Calculated properties

With r2SCAN, we obtain for barium tungstate (P2_1/c) a cell volume per atom of 15 Å3/atom.
Calculations on SrTeS3 (Pna21) with r2SCAN+rVV10 yield a V_zz at the Sr nucleus of -2.73 ×10²¹ V/m², a η_Q(Sr) of 0.95, an absolute value of the nuclear quadrupole coupling constant of strontium of 20.1 MHz, a frequency of the uppermost Sr NQR line of 3.10 MHz, a V_zz at the Te nucleus of -30.3 ×10²¹ V/m² and a η_Q(Te) of 0.08.
With r2SCAN+rVV10, we obtain for C4H5N9Zn (P2_1/c) a dE_g/dP of -79.3 meV/GPa, a computed volumetric deformation potential of the energy gap of 1.02 eV, a computed volume deformation potential of the minimum direct band gap of 1.21 eV and a bulk modulus of elasticity of 12.9 GPa.
Calculations on CsSn (I41/acd) with HSE06 yield a computed energy band gap of 1.1 eV.
Calculations on Al2Br6OSn (P2_1/c) with r2SCAN+rVV10 yield a ⟨V_Bader⟩(Al) of 4.6 Å3, a ⟨V_Bader⟩(Sn) of 26.1 Å3, a ⟨V_Bader⟩(O) of 17.7 Å3 and a ⟨V_Bader⟩(Br) of 40.7 Å3.
Calculations on Al3CoMg (Pnma) with r2SCAN yield a ⟨V_Bader⟩(Mg) of 7.3 Å3, a ⟨V_Bader⟩(Co) of 32.3 Å3 and a ⟨V_Bader⟩(Al) of 13.6 Å3.
Calculations on LaNb8O14 (Pbam) with r2SCAN yield an elastic stiffness constant C44 of 116 GPa, an elastic stiffness constant C55 of 125 GPa and an elastic stiffness constant C66 of 120 GPa.
Calculations on Sr2LaBiO6 (P21/c) with r2SCAN shifted to the HSE06 gap yield an energy at which direct absorption first reaches 1 per micrometre of 4.04 eV, a computed E_onset − E_g of 0.54 eV, an energy at which direct absorption first reaches 10 per micrometre of 4.30 eV, an α_dir(589 nm) of 0.00 per μm and an ideal solar cell efficiency for a 0.5 μm thick absorber with direct absorption only of 0.0 %.
With r2SCAN, we obtain for Al2Cu3Mg (P4/mmm) an E_form of -0.2 eV atom⁻¹.
With r2SCAN, we obtain for BaPdGa4 (Pmma) an E_form of -0.5 eV atom⁻¹.
Calculations on AgCd2Cs3F9 (P-3m1) with r2SCAN yield a 5p orbital population per Cs atom (occupied states) of 6.0, a band center ε_5p − E_F of occupied Cs states of -6.25 eV, a 4d orbital population per Ag atom (occupied states) of 9.4, a band center ε_4d − E_F of occupied Ag states of -2.65 eV, a 4d orbital population per Cd atom (occupied states) of 9.9 and a band center ε_4d − E_F of occupied Cd states of -6.50 eV.
Calculations on Ag2Au2Zn3 (C2/m) with r2SCAN yield an optical dielectric constant (real part, 633 nm) of -18 and a dielectric loss factor ε″ at 633 nm wavelength of 13.
Calculations on Cm3AsS5Cl2 (Cc) with r2SCAN yield an average Bader volume of Cm of 19.2 Å3, a ⟨V_Bader⟩(As) of 17.4 Å3, a ⟨V_Bader⟩(S) of 25.5 Å3 and a ⟨V_Bader⟩(Cl) of 27.4 Å3.
With r2SCAN+rVV10 shifted to the HSE06 gap, we obtain for AlPSe4 (C2/c) a n(589 nm) at 43° from c of 2.38, a refractive index at 589 nm in a direction 17° from the a axis of 2.42 and a refractive index along the b axis at 589 nm of 2.64.
With r2SCAN, we obtain for FeRh2Ta (P4/mmm) an imaginary part of the dielectric constant due to interband transitions at 3 eV of 28 and an imaginary part of the dielectric constant due to interband transitions at 5 eV of 9.8.
With r2SCAN, we obtain for Al3MgPt4Y2 (P-4m2) an imaginary part of the dielectric constant due to interband transitions at 0.5 eV of 92, an imaginary part of the dielectric constant due to interband transitions at 0.75 eV of 52, an imaginary part of the dielectric constant due to interband transitions at 1 eV of 36, an imaginary part of the dielectric constant due to interband transitions at 1.25 eV of 23, an imaginary part of the dielectric constant due to interband transitions at 1.5 eV of 18 and an imaginary part of the dielectric constant due to interband transitions at 2 eV of 12.